transition-state theory on HSE06-D3(BJ)//r²SCAN+rVV10 predicts that the reaction Ru(EtCp)* + H2 → RuH(EtCp)* + H* (with that H on an atom that held the fragment) on amorphous Al2O3 surface with 7.2 OH groups per nm² after bis(ethylcyclopentadienyl)ruthenium reacts with O-H* to form O-Ru(EtCp)* and release ethylcyclopentadiene (at a gas pressure of 10 Pa, in a 1.11 nm² simulation cell) (remark: not checked against measurements; one patch of a glass that a learned potential made; the adsorbed molecule has a nearly broken bond; the slab has a lower form) has an Arrhenius Ea of the reaction from the adsorbed state at 250 °C of 0.84 eV, a log10 k_fwd (k_fwd in s⁻¹, adsorbed reactant) at 250 °C of 5.0 and a log10 of the site-normalized forward reaction rate in s⁻¹ at 250 °C, treating the reaction as irreversible of -4.6.
transition-state theory on optB88-vdW//r²SCAN+rVV10 gives the reaction O-H* + EtI → O-C2H5* + HI (EtI = iodoethane) on amorphous HfO2 with 6.7 OH/nm² (at a gas pressure of 10 Pa, in a 1.19 nm² simulation cell) (remark: r2SCAN+rVV10 missed its lab check on sticking probabilities; one patch of a glass that a learned potential made; the saddle may be that of another motion) an Arrhenius Ea of the reaction from the adsorbed state at 250 °C of 1.08 eV, a log10 k_fwd (k_fwd in s⁻¹, adsorbed reactant) at 250 °C of 1.6, a log10 of the backward rate constant (s⁻¹) at 250 °C of 7.3 and a log10 of the reactive uptake coefficient at 250 °C of -7.1.
transition-state theory on r²SCAN+rVV10 gives the reaction OH* + BuNH2 → C4H10N* + H2O (BuNH2 = butylamine) on amorphous SiO2 with 4.1 OH/nm² (at a gas pressure of 10 Pa, in a 1.45 nm² simulation cell) (remark: this method missed its lab check on sticking probabilities; a lower path may exist; one patch of a glass that a learned potential made; the slab has a lower form) an Arrhenius Ea of the reaction from the adsorbed state at 250 °C of 1.63 eV, a log10 of the first-order pre-exponential factor for reaction of the adsorbed species in s⁻¹ at 250 °C of 12.5, a log10 k_fwd (k_fwd in s⁻¹, adsorbed reactant) at 250 °C of -3.2, a log10 of the backward rate constant (s⁻¹) at 250 °C of 9.6 and a log10 of the reactive uptake coefficient at 250 °C of -9.4.
transition-state theory on rev-vdW-DF2//r²SCAN+rVV10 gives the reaction N-H* + MoO2Cl2 → N-MoO2Cl* + HCl at a full inhibitor layer of acetic acid (bound by AcOH + NH2* → C2H3O2* + NH3; 4.3 per nm²), less one molecule per cell, on amorphous Si3N4 with 4.3 NH2 and 4.3 NH per nm² (1.16 nm² cell, gas at 10 Pa) (remark: not checked against measurements; its edge-sharing tetrahedra may be unusually reactive; one patch of a glass that a learned potential made; the slab has a lower form; with estimated vibrations) an Arrhenius Ea of the reaction from the adsorbed state at 400 °C of 1.14 eV, a log10 k_fwd (k_fwd in s⁻¹, adsorbed reactant) at 400 °C of 4.7, a log10 of the backward rate constant (s⁻¹) at 400 °C of 10.2, an Arrhenius desorption energy E_des of the gaseous product, T = 400 °C of 0.33 eV, a base-10 logarithm of the product desorption rate constant in s⁻¹ at 400 °C of 12.9 and a log10 of the reactive uptake coefficient at 400 °C of -5.1.
transition-state theory on r²SCAN+rVV10 predicts that the reaction [C4H9S]* + MoO2Cl2 → Cl* + [C4H9S]MoO2Cl at a full inhibitor layer of butanethiol (bound by BuSH → C4H9S* + ½ H2; 6.1 per nm²) on pristine Cu(111) (at a gas pressure of 10 Pa, in a 1.48 nm² simulation cell) (remark: not checked against measurements; a lower path may exist; from a constrained structure, not a true saddle; with estimated vibrations) has an Arrhenius Ea of the reaction from the adsorbed state at 400 °C of 1.88 eV, a log10 of the first-order pre-exponential factor for reaction of the adsorbed species in s⁻¹ at 400 °C of 12.2, a log10 k_fwd (k_fwd in s⁻¹, adsorbed reactant) at 400 °C of -1.8 and a log10 of the reactive uptake coefficient at 400 °C of -15.2.
transition-state theory on r²SCAN+rVV10 predicts that the reaction Ru(tmm)(CO)3 → C7H5O3Ru* + H* (by C-H scission; Ru(tmm)(CO)3 = tricarbonyl(trimethylenemethane)ruthenium) at a full inhibitor layer of butanal (bound by butanal → C4H7O* + ½ H2; 3.8 per nm²) on pristine Ru(0001) (at a gas pressure of 10 Pa, in a 1.57 nm² simulation cell) (remark: not checked against measurements; the inhibitors move aside, over an unknown barrier; with estimated vibrations) has an Arrhenius Ea of the reaction from the adsorbed state at 250 °C of 0.99 eV, a log10 of the first-order pre-exponential factor for reaction of the adsorbed species in s⁻¹ at 250 °C of 12.5, a log10 k_fwd (k_fwd in s⁻¹, adsorbed reactant) at 250 °C of 2.9, a log10 of the backward rate constant (s⁻¹) at 250 °C of 6.2 and a log10 of the reactive uptake coefficient at 250 °C of -9.8.
transition-state theory on rev-vdW-DF2//r²SCAN+rVV10 predicts that the reaction RuCp2 → C10H9Ru* + H* (by C-H scission, on the surface's metal atoms; RuCp2 = bis(cyclopentadienyl)ruthenium) at a full inhibitor layer of 3-hexyne (bound by hexyne → C6H9* + ½ H2; 2.8 per nm²) on TiN (100), bare (at a gas pressure of 10 Pa, in a 1.78 nm² simulation cell) (remark: not checked against measurements; a higher saddle may lie on the way; an unconfirmed saddle; its electronic state is in doubt; with estimated vibrations) has an Arrhenius Ea of the reaction from the adsorbed state at 250 °C of 2.83 eV and a log10 k_fwd (k_fwd in s⁻¹, adsorbed reactant) at 250 °C of -14.5.
transition-state theory on optB88-vdW//r²SCAN+rVV10 predicts that the reaction C4H11OSi* + H2 → SiMe3(OMe) + H* at a full inhibitor layer of methoxytrimethylsilane (bound by SiMe3(OMe) → SiC4H11O* + ½ H2; 2.6 per nm²) on pristine Mo(110) (at a gas pressure of 10 Pa, in a 1.54 nm² simulation cell) (remark: r2SCAN+rVV10 missed its lab check on layers' densities and losses; a barrierless path may exist; a higher saddle may lie on the way; a lower path may exist; the adsorbed molecule has a nearly broken bond; the saddle covers only part of the step) has an Arrhenius Ea of the reaction from the adsorbed state at 250 °C of 0.55 eV and a log10 k_fwd (k_fwd in s⁻¹, adsorbed reactant) at 250 °C of 6.4.
transition-state theory on optB88-vdW//r²SCAN+rVV10 gives the reaction Mo(NtBu)2(NMe2)2 → Mo(NtBu)2(NMe2)* + NMe2* (Mo(NtBu)2(NMe2)2 = bis(tert-butylimido)bis(dimethylamido)molybdenum) at a full inhibitor layer of bis(dimethylamino)dimethylsilane (bound by SiMe2(NMe2)2 → SiC4H12N* + C2H6N*; 1.3 per nm²) on pristine W(110) (at a gas pressure of 10 Pa, in a 1.48 nm² simulation cell) (remark: not checked against measurements; the inhibitors move aside, over an unknown barrier; with estimated vibrations) an Arrhenius Ea of the reaction from the adsorbed state at 250 °C of 3.40 eV, a log10 k_fwd (k_fwd in s⁻¹, adsorbed reactant) at 250 °C of -23.5 and a log10 of the reactive uptake coefficient at 250 °C of -34.8.